aqueous cleavage of the Ge-Ge bond of GeH2-Ge on an edge of a ten-atom cage cut from germanium and capped with H, as on a (100) face (a cluster model of germanium) by HF2⁻, adduct-free direct pathway, 1 M etchant, 3 added explicit waters / LC-ωPBE-D3(BJ)/SMD//B3LYP-D4 (remark: this method missed its lab check; rough, as its top isn't a saddle; ωB97M-V's barriers for Ge and SiGe are far above those from measured etch rates) / Gibbs energy of activation at 25 °C taken as the largest increase from the reactants or any preceding minimum 172.9 kJ/mol / log₁₀(k_TST/s⁻¹) per bond (25 °C, [etchant] = 1 M) -17.5
Zr–O bond cleavage in Zr(OH)3-OZr(OH)3 (ZrO2 cluster model) by acetic acid in aqueous solution, 3 additional explicit waters, etchant concentration 1 mol/L, via initial coordination of the entering group to the metal / ωB97M-V/C-PCM//B3LYP-D4 (remark: this method missed its lab check; the metal has fewer neighbors than in many solids, so may react far more easily than its film; the metal may hold too few waters; ωB97M-V's barriers on metals are below measured ones; forms with a further bridge, which can be much lower, were left out) / Gibbs energy of activation at 25 °C taken as the largest increase from the reactants or any preceding minimum 59.4 kJ/mol / log₁₀(k_TST/s⁻¹) per bond (25 °C, [etchant] = 1 M) 2.4
reaction in which HO2⁻ in water oxidizes the silicon–silicon bond of the Si model cluster SiH(SiH3)F-SiH3, 3 addl. explicit H2O, 1 M etchant, alt. path (not lowest found), stepwise oxidation / DLPNO-CCSD(T)/CBS//B3LYP-D4 plus ωB97M-V/SMD solvation (remark: this method missed its lab check; rough, as a constrained structure stands in for a saddle) / Gibbs energy of activation at 25 °C taken as the largest increase from the reactants or any preceding minimum 33.6 kJ/mol
Si–N bond cleavage in the silicon nitride cluster model Si(OH)2F-NHSiH3 by HF with H3PO4 in aqueous solution, associative alternative to the most favorable pathway found, 1 M etchant as a preformed complex, 3 added explicit waters / LC-ωPBE-D3(BJ)/SMD//B3LYP-D4 (remark: this method missed its lab check; ωB97M-V's Si-N barriers are far below those from measured etch rates) / Gibbs energy of activation at 25 °C taken as the largest increase from the reactants or any preceding minimum 55.0 kJ/mol
silicon nitride wet-etch step in which water, aided by H3PO4, cleaves the Si-N bond of the model cluster Si(OH)3-NH2 in aqueous solution, associative pathway, 3 additional explicit waters, etchant concentration 1 mol/L / PBE0-D3(BJ)/SMD//B3LYP-D4 (remark: this method missed its lab check; another of the molecules may react from a side branch more easily; ωB97M-V's Si-N barriers are far below those from measured etch rates) / Gibbs energy of activation at 25 °C taken as the largest increase from the reactants or any preceding minimum 38.1 kJ/mol / log₁₀(k_TST/s⁻¹) per bond (25 °C, [etchant] = 1 M) 6.1
Sn-O scission by HCl(aq) in Sn(CH3)2(OH)-OSn(OH)2CH3 (Sn-oxo resist cluster model), route starting with metal binding of the new group, in 1 M pre-associated etchant with 3 extra explicit solvent waters / ωB97M-V/C-PCM//B3LYP-D4 (remark: this method missed its lab check; the vibrations don't confirm a saddle; a lower path may exist; the metal has fewer neighbors than in many solids, so may react far more easily than its film; the metal may hold too few waters; ωB97M-V's barriers on metals are below measured ones; forms with a further bridge, which can be much lower, were left out) / Gibbs energy of activation at 25 °C taken as the largest increase from the reactants or any preceding minimum 31.0 kJ/mol / common logarithm of the transition-state theory (TST) rate per bond per second with 1 molar pre-associated etchant at 25 °C 7.4
the aqueous cleavage of the Si-O bond of Si(CH3)(OH)2-OSi(OH)3 (a cluster model of a low-k organosilicate) by HO2⁻ (keeping its O-O bond), 3 further explicit waters, etchant at 1 mol/L, associative path / r2SCAN-D4/SMD//B3LYP-D4 (remark: this method missed its lab check) / Gibbs energy of activation at 25 °C taken as the largest increase from the reactants or any preceding minimum 70.7 kJ/mol / log₁₀(k_TST/s⁻¹) per bond (25 °C, [etchant] = 1 M) 0.4
hydrolytic cleavage of the Si-O linkage of Si(CH2CH2CF3)(OH)2-OSiH3 by water, assisted by H3PO4(aq) (cluster model, low-k film or silane monolayer), associative pathway, 3 additional explicit waters, etchant concentration 1 mol/L / r2SCAN-D4/SMD//B3LYP-D4 (remark: this method missed its lab check) / Gibbs energy of activation at 25 °C taken as the largest increase from the reactants or any preceding minimum 82.9 kJ/mol / log₁₀(k_TST/s⁻¹) per bond (25 °C, [etchant] = 1 M) -1.7
oxidative attack of H2O2 on the Ge–Si bond of the GeH2(SiH3)–SiH3 cluster model of SiGe in water, 6 more waters included explicitly, 1 mol dm⁻³ etchant, oxidation proceeds stepwise / ωB97M-V/SMD//B3LYP-D4 (remark: this method missed its lab check; a lower path may exist; ωB97M-V's barriers for Ge and SiGe are far above those from measured etch rates) / Gibbs energy of activation at 25 °C taken as the largest increase from the reactants or any preceding minimum 124.8 kJ/mol / log₁₀(k_TST/s⁻¹) per bond (25 °C, [etchant] = 1 M) -9.1 / log10 k_Eyring (second order, per bond, k in L mol⁻¹ s⁻¹, dilute limit, 25 °C) -9.1
the aqueous cleavage of the Si-H bond of Si-H at a corner of a ten-atom cage cut from silicon and capped with H, as on a (111) face (a cluster model of silicon) by HF2⁻ with NH4⁺, 3 further explicit waters, etchant at 1 mol/L, its parts already together, an alternative to the lowest path found, associative path / PBE0-D3(BJ)/SMD//B3LYP-D4 (remark: this method missed its lab check) / Gibbs energy of activation at 25 °C taken as the largest increase from the reactants or any preceding minimum 121.2 kJ/mol
Si-H scission by F⁻ (aq., SiH(SiH3)(OH)-H cluster for Si), associative pathway, 3 additional explicit waters, etchant concentration 1 mol/L / DLPNO-CCSD(T)/CBS//B3LYP-D4 plus ωB97M-V/SMD solvation (remark: this method missed its lab check) / Gibbs energy of activation at 25 °C taken as the largest increase from the reactants or any preceding minimum 93.5 kJ/mol / log₁₀(k_TST/s⁻¹) per bond (25 °C, [etchant] = 1 M) -3.6
aqueous-phase silicon–nitrogen bond scission by two HF in silicon nitride modeled as the Si(NH2)(OH)2-NH2 cluster, associative alternative to the most favorable pathway found, 1 M etchant as a preformed complex, 3 added explicit waters / ωB97M-V/C-PCM//B3LYP-D4 (remark: this method missed its lab check; ωB97M-V's Si-N barriers are far below those from measured etch rates) / Gibbs energy of activation at 25 °C taken as the largest increase from the reactants or any preceding minimum 40.0 kJ/mol
the aqueous cleavage of the Si-O bond of SiF3-OSiH3 (a cluster model of SiO2) by HF2⁻, 6 further explicit waters, etchant at 1 mol/L, associative path / ωB97M-V/SMD//B3LYP-D4 (remark: this method missed its lab check) / Gibbs energy of activation at 25 °C taken as the largest increase from the reactants or any preceding minimum 29.4 kJ/mol / log₁₀(k_TST/s⁻¹) per bond (25 °C, [etchant] = 1 M) 7.6 / log10 k_Eyring (second order, per bond, k in L mol⁻¹ s⁻¹, dilute limit, 25 °C) 7.6
Si-Si bond-breaking attack of NH2O⁻(aq) on the SiH(OH)2-SiH3 cluster model of silicon, associative pathway, 3 additional explicit waters, etchant concentration 1 mol/L / r2SCAN-D4/SMD//B3LYP-D4 (remark: this method missed its lab check) / Gibbs energy of activation at 25 °C taken as the largest increase from the reactants or any preceding minimum 41.7 kJ/mol / log₁₀(k_TST/s⁻¹) per bond (25 °C, [etchant] = 1 M) 5.5
Si-N bond-breaking reaction in wet etching of silicon nitride by aqueous F⁻ (cluster model SiF3-NHSiH3), plus 4 explicit H2O, etchant conc. 1 M, proceeding associatively on a path other than the lowest found / ωB97M-V/C-PCM//B3LYP-D4 (remark: this method missed its lab check; ωB97M-V's Si-N barriers are far below those from measured etch rates) / Gibbs energy of activation at 25 °C taken as the largest increase from the reactants or any preceding minimum 45.7 kJ/mol
aqueous reaction between the NH2O⁻ anion and Si(OH)2F-CH2SiH3 (a cluster analogue of SiC or SiCO) that breaks the Si–C linkage, plus 3 explicit H2O, etchant conc. 1 M, proceeding associatively on a path other than the lowest found / ωB97M-V/SMD//B3LYP-D4 (remark: this method missed its lab check) / Gibbs energy of activation at 25 °C taken as the largest increase from the reactants or any preceding minimum 141.4 kJ/mol
the aqueous oxidation of the Si-Si bond of Si(SiH3)(OH)2-SiH3 (a cluster model of silicon) by H2O2, 6 further explicit waters, etchant at 1 mol/L, multistep oxidation / ωB97M-V/SMD//B3LYP-D4 (remark: this method missed its lab check) / Gibbs energy of activation at 25 °C taken as the largest increase from the reactants or any preceding minimum 87.9 kJ/mol / log₁₀(k_TST/s⁻¹) per bond (25 °C, [etchant] = 1 M) -2.6 / log10 k_Eyring (second order, per bond, k in L mol⁻¹ s⁻¹, dilute limit, 25 °C) -2.6
reaction of HF(aq) with the low-k SiOCH model cluster Si(CH3)(OH)2-OSiH3 that cleaves the Si–O bond, associative pathway, 6 additional explicit waters, etchant concentration 1 mol/L / LC-ωPBE-D3(BJ)/SMD//B3LYP-D4 (remark: this method missed its lab check) / Gibbs energy of activation at 25 °C taken as the largest increase from the reactants or any preceding minimum 65.2 kJ/mol / log₁₀(k_TST/s⁻¹) per bond (25 °C, [etchant] = 1 M) 1.4
the aqueous cleavage of the Si-O bond of Si(CH3)(OH)2-OSiH3 (a cluster model of a low-k organosilicate) by water, 6 further explicit waters, in pure water, an alternative to the lowest path found, direct path with no adduct / ωB97M-V/SMD//B3LYP-D4 (remark: this method missed its lab check) / Gibbs energy of activation at 25 °C taken as the largest increase from the reactants or any preceding minimum 109.8 kJ/mol
the aqueous oxidation of the Si-H bond of SiH2(NH2)-H (a cluster model of hydrogen-rich nitride or polysilazane) by HO2⁻, 3 further explicit waters, etchant at 1 mol/L, an alternative to the lowest path found, multistep oxidation / LC-ωPBE-D3(BJ)/SMD//B3LYP-D4 (remark: this method missed its lab check; rough, as a constrained structure stands in for a saddle) / Gibbs energy of activation at 25 °C taken as the largest increase from the reactants or any preceding minimum 112.5 kJ/mol
Si-H cleavage reaction between the NH2O⁻ anion and SiGe in aqueous media (cluster model: SiH(GeH3)2-H), associative pathway, 3 additional explicit waters, etchant concentration 1 mol/L / PBE0-D3(BJ)/SMD//B3LYP-D4 (remark: this method missed its lab check) / Gibbs energy of activation at 25 °C taken as the largest increase from the reactants or any preceding minimum 73.8 kJ/mol / log₁₀(k_TST/s⁻¹) per bond (25 °C, [etchant] = 1 M) -0.1
the aqueous cleavage of the Si-Ge bond of SiF3-Ge(GeH3)3 (a cluster model of SiGe) by OH⁻, 3 further explicit waters, etchant at 1 mol/L, associative path / LC-ωPBE-D3(BJ)/SMD//B3LYP-D4 (remark: this method missed its lab check; rough, as its top isn't a saddle; ωB97M-V's barriers for Ge and SiGe are far above those from measured etch rates) / Gibbs energy of activation at 25 °C taken as the largest increase from the reactants or any preceding minimum 49.5 kJ/mol / log₁₀(k_TST/s⁻¹) per bond (25 °C, [etchant] = 1 M) 4.1
the aqueous cleavage of the Si-N bond of SiF3-NHBH2 (a cluster model of SiBN) by HF, 3 further explicit waters, etchant at 1 mol/L, associative path / ωB97M-V/C-PCM//B3LYP-D4 (remark: this method missed its lab check; ωB97M-V's Si-N barriers are far below those from measured etch rates) / Gibbs energy of activation at 25 °C taken as the largest increase from the reactants or any preceding minimum 54.9 kJ/mol / log₁₀(k_TST/s⁻¹) per bond (25 °C, [etchant] = 1 M) 3.2
aqueous cleavage of the Si-Ge bond of SiH-Ge at a corner of a ten-atom cage cut from silicon and capped with H, as on a (111) face, with Si elsewhere (a cluster model of SiGe) by F⁻, plus 3 explicit H2O, etchant conc. 1 M, proceeding associatively on a path other than the lowest found / LC-ωPBE-D3(BJ)/SMD//B3LYP-D4 (remark: this method missed its lab check; rough, as a constrained structure stands in for a saddle; ωB97M-V's barriers for Ge and SiGe are far above those from measured etch rates) / Gibbs energy of activation at 25 °C taken as the largest increase from the reactants or any preceding minimum 116.3 kJ/mol